Task: estimate the RPBE result for S substituting for Cu at the Σ9 (221)[1-10] symmetric tilt grain boundary in fcc Cu (one S atom per 0.39 nm² of boundary, pulled along its normal at 0 K with the lateral lattice held, 80-site bicrystal 5.1 Å across at its narrowest with boundaries 12 Å apart, strain counted from the clean bicrystal's length, tension positive) (remark: not fully relaxed; a rearranged structure's, as it has already given way in part).
Answer: normal stress at 11.25% strain 6.2 GPa, normal stress at 17.25% strain 6.7 GPa, normal stress at 21% strain 6.8 GPa and normal stress at 24% strain 5.3 GPa